Calculated properties

With r2SCAN, we obtain for Ti5NbC6 (C2/m, #12) a bulk modulus B0 of 272 GPa.
With r2SCAN+rVV10, we obtain for Ag2HgGeTe3S (P1, #1) a bulk modulus B0 of 37 GPa.
Calculations on RbDyMgSe3 (Cmcm, #63) with r2SCAN yield a bulk modulus B0 of 25 GPa.
Calculations on SnO (Pmn2_1, #31) with r2SCAN+rVV10 yield a bulk modulus B0 of 21 GPa. In experiments on SnO (P4/nmm), the bulk modulus is 35 GPa.
Calculations on CuC3H6S3I (P-1, #2) with r2SCAN+rVV10 yield a bulk modulus B0 of 14 GPa.
Calculations on Mn31WN32 (I4/mmm, #139) with r2SCAN yield a bulk modulus B0 of 200 GPa.
With r2SCAN, we obtain for Sr2BN2F (Pnma, #62) a bulk modulus B0 of 73 GPa.
With r2SCAN+rVV10, we obtain for K3I2Br (P-3m1) a bulk modulus B0 of 15 GPa.
With r2SCAN+rVV10, we obtain for Ag16Hg7TiSn8Se8S24 (Cm) a bulk modulus B0 of 50 GPa.
With r2SCAN+rVV10, we obtain for Y2InAl2 (Cmmm, #65) a bulk modulus B0 of 72 GPa.
Calculations on Co4Al3Ge (Pmmm) with r2SCAN yield a bulk modulus B0 of 186 GPa.
Calculations on Sr2IrAl (R3m, #160) with r2SCAN yield a bulk modulus B0 of 29 GPa.
Calculations on LiCu2F5 (C2/c) with r2SCAN yield a bulk modulus B0 of 70 GPa.
With r2SCAN, we obtain for Rb2AlF5 (Pnma, #62) a bulk modulus B0 of 42 GPa.
With r2SCAN+D4, we obtain for Y4As3 (I-43d) a bulk modulus B0 of 72 GPa.
With r2SCAN+rVV10, we obtain for InI2Br (P1, #1) a bulk modulus B0 of 14 GPa.